reaction Hf(CH3)(Cp)* → Hf(CH3)* + (Cp)* on Si-terminated HfSi(210) (axes b < c < a)
functional: r2SCAN+rVV10//rev-vdW-DF2
remark: the same calculation in rev-vdW-DF2 missed its lab check; the saddle has no imaginary mode on a rigid slab; the barrier may be too low, as DFT didn't follow the whole path; a much lower path may exist; DFT didn't follow the whole path
reaction barrier measured from the adsorbed reactant: 2.58 eV

wurtzite GaN [P63mc], Ca–Sn defect pair (Ca_Ga–Sn_Ga), in its lowest form at each charge
functional: HSEsol
remark: not checked against measurements
lowest principal value of the defect elastic dipole, q = +1, Fermi energy at the valence-band maximum (expansion positive): 16.5 eV
intermediate principal value of the elastic dipole tensor (positive = expansive) for charge state +1, Fermi level at the VBM: 24.7 eV
elastic dipole tensor, max. principal value (q = +1, E_F at VBM, > 0 for expansion): 25.3 eV

Si (Fd-3m) with S on 3.12% of the Si sites (1.5×10²¹ cm⁻³), periodic array of neutral dopants, at the undoped r2SCAN lattice, no spin-orbit coupling
functional: r²SCAN
remark: not checked against measurements; its carriers are neither clearly free nor bound
calculated mean energy of the in-gap dopant band (VBM = 0): 0.91 eV
calculated in-gap impurity band minimum (energy above the VBM): 0.38 eV
calculated upper edge of the dopant-induced band in the gap with respect to the valence-band maximum: 1.15 eV
in-gap impurity band (IB) occupancy: 94 %
dopant (S) contribution to the in-gap defect band: 15 %
contribution of the atoms neighboring S to the in-gap impurity band: 36 %

amorphous InGaZnO_x (In/Ga/Zn molar ratio 10/1/1), O atom (bonded to 3 In and 1 Ga; 2.98 Å from the defect) at interstitial H (charge +1; as a hydroxyl; nearest metals In at 2.6 Å, Ga at 2.7 Å, In at 2.7 Å, In at 3.3 Å and In at 3.4 Å)
functional: r²SCAN
remark: such values missed their lab check; a learned potential made the glass; includes a lasting rearrangement of the glass
¹⁷O QCC (C_Q): -1.70 MHz
quadrupole asymmetry parameter η: 0.44

the (10-15)[1-210] symmetric tilt grain boundary in hcp Ti
functional: RPBE
remark: not checked against measurements; the work of separation may be too high; may not be converged
work of separation (W_sep): 2.97 J/m^2

orthorhombic-phase (100) Hf0.5Zr0.5O2 on top of a-SiO2, O vacancy (charge +2; 1.9 Å into the amorphous SiO2 from the interface; nearest its centre are O at 1.1 Å, Si at 1.7 Å and O at 2.3 Å) in a stack
functional: PBEsol on HSE06 geometries
remark: atoms' shifts narrowly missed their lab check; one small model of the interface; the alloy is an ordered stand-in; includes a wider rearrangement of the stack; atoms move off their sites; the defect has rebonded away from its first site
defect-induced initial-state O 1s core-level shift for one atom 1.1 Å from the defect center: -0.93 eV
defect-induced initial-state Si 2p core-level shift for one atom 1.7 Å from the defect center: -0.28 eV
defect-induced initial-state O 1s core-level shift for one atom 2.3 Å from the defect center: -0.39 eV
defect-induced ΔE_B(O 1s) (initial state, one atom 2.6 Å from the defect center, lower of 2 distinct values there): 0.29 eV
initial-state contribution to the defect-induced O 1s binding-energy shift ΔE_B of an individual atom 2.6 Å from the defect center (algebraically higher of 2 distinct shifts at that distance): 0.44 eV
defect-induced initial-state Si 2p core-level shift for one atom 2.6 Å from the defect center: 0.08 eV

ferroelectric Pca2_1 Hf0.5Zr0.5O2(001) film sandwiched between N-terminated TiN(111) electrodes under short-circuit conditions, 8 cation planes thick, ordered alloy, rock-salt TiN strained to fit the film, abrupt single-domain model, polarization counted from cubic fluorite, with 1/2 O added for each outermost cation at its top interface, polarized away from the top interface
functional: TASK on r2SCAN+rVV10 geometries
remark: not checked against measurements; an electrode reconstructed
internal electric field along the film normal (positive along the polarization): 7.5 MV/cm

Ta [Im-3m], Zn migration by the interstitial mechanism
functional: PBEsol on r2SCAN geometries
remark: not checked against measurements; activation energies built on it missed their lab check
3D migration barrier: 0.22 eV

reaction Si3H8* → SiH3SiH2* + SiH3* on Ni/Si-terminated NiSi(111) precovered with 1.9 (EtCp) per nm², 1.54 nm² cell
functional: rev-vdW-DF2
remark: this method missed its lab check on clean surfaces' barriers; the barrier may be too high, as the path starts above the reactants' lowest state; the saddle has no imaginary mode on a rigid slab; an earlier saddle may be higher
reaction barrier measured from the adsorbed reactant: 0.67 eV
reverse activation energy relative to the separately adsorbed products: 2.09 eV
transition-state energy referenced to the vapour-phase reactant: 0.04 eV

iridium at the Σ19 (116)[1-10] symmetric tilt boundary of body-centered cubic Mo, one solute atom per 0.61 nm²
functional: RPBE
remark: only its sign in r2SCAN was checked against measurements
change in ideal work of separation per segregant atom, Rice-Wang thermodynamic model, segregant at its most favourable site on either fracture surface (negative if embrittling): 0.26 eV

(-201)-oriented freestanding β-Ga2O3 (C2/m) film 6 cation layers thick, indexed on a 12.2 × 3.0 × 5.8 Å cell, 2×1 cell, with 2 × (O added as a peroxide) on each face per 45 Å² cell
functional: r2SCAN on r2SCAN+rVV10 geometries
remark: not checked against measurements
E_surf (mean of both faces, relative to the crystal and free O2 at 0 K): 2.25 J/m^2
energy relative to bulk β (C2/m) and free O2 at 0 K: 523.9 meV per cation
energy change on O2 uptake by the bare film to form peroxide, per oxygen atom added (negative if favored): 1.632 eV
abs(E_vac(top face) − E_vac(bottom face)): 0.00 eV

an O vacancy with added H near the interface of amorphous HfO2 on amorphous Al2O3, 5.0 Å into the amorphous Al2O3 from interface 1
functional: r²SCAN
remark: one site in one model; the defect moves or rebonds away from this site; an unsure charge correction; a lower structure may be missing; the passivant doesn't stay bonded at the defect; includes a wider rearrangement of the stack; its depth differs with its charge; not checked against measurements
binding energy versus interstitial H 4.6 Å into amorphous Al2O3, positive if bound, p-type limit with E_F at the a-HfO2 VBM: 0.19 eV
hydrogen binding energy with respect to interstitial H 4.6 Å into amorphous Al2O3 (positive = bound), Fermi level in the middle of the amorphous HfO2 band gap: 0.19 eV

OH⁻-mediated Ge–Si bond scission in the SiGe model cluster Ge(SiH3)(OH)2-SiH3 in water, no further explicit waters, etchant at 1 mol/L, associative path
functional: LC-ωPBE-D3(BJ)/SMD//B3LYP-D4
remark: this method missed its lab check; with so few waters the barrier may be far off; ωB97M-V's barriers for Ge and SiGe are far above those from measured etch rates
free energy of activation ΔG_act (25 °C, max. rise from reactants or any prior minimum): 58.7 kJ mol⁻¹
lg(k/s⁻¹) per bond from Eyring theory at 25 °C and c(etchant) = 1 mol/L: 2.5

amorphous InGaZnO_x (In/Ga/Zn molar ratio 2/3/1), In atom (neighbours O at 2.11, 2.16, 2.17, 2.17, 2.27 and 2.36 Å; nearest metal In at 3.02 Å; 4.2 Å from the defect) at an O vacancy holding one H (charge 0; as H on metal; the missing O was bonded to 1 In and 2 Ga; nearest metals Ga at 1.7 Å, In at 2.2 Å, Ga at 2.4 Å, Ga at 3.4 Å and Ga at 3.8 Å)
functional: HSE06 on r2SCAN geometries
remark: not checked against measurements; a learned potential made the glass; this method's Ga and In couplings were 30 to 70% too small in two measured radicals; the isotropic part lacks core polarization; this form is never the stable one in HSE06
¹¹⁵In isotropic hyperfine coupling constant: 79.6 MHz
smallest-magnitude eigenvalue of the In-115 hyperfine matrix: 76.8 MHz
¹¹⁵In hyperfine coupling tensor principal component (intermediate in magnitude): 77.1 MHz
¹¹⁵In hyperfine coupling tensor principal component (largest in magnitude): 84.9 MHz

thermal ALD of Rh on Rh(111) from RhH(PF3)4, then O2, doses: 10 Pa for 2 s then 100 Pa for 10 s, with 5 s purges
functional: a mean-field microkinetic model on rev-vdW-DF2 (worse than guessing on published processes)
remark: this model missed its lab check; no growth of Rh, with solid RhO2 favoured; that may be false, as this functional puts deposition too far uphill; the precursor alone deposits more if its residues can form a compound
net areal density of Rh atoms added per cycle at 300 °C: 0.023 atoms/nm²
net areal density of Rh atoms added per cycle at 400 °C: 0.025 atoms/nm²

zircon (ZrSiO4), F–P defect pair (F_O–P_Si), charge +1, spin 1/2, about Cs symmetry, nucleus: O with 1 P at 1.54 Å and 2 Zr at 2.27 to 2.28 Å, 1.54 Å from the atom with the most spin
functional: HSE06
remark: this charge is never the stable one
isotropic hyperfine interaction with the oxygen-17 nucleus: -57.7 MHz
anisotropic part b of the ¹⁷O hyperfine interaction (A∥ = a_iso + 2b): -15.3 MHz
eQV_zz/h at the ¹⁷O nucleus: -5.25 MHz
η: 0.49
Voronoi spin population of the atom: 0.085 electrons
N_s↑ − N_s↓ in the atom's PAW sphere: 0.007 electrons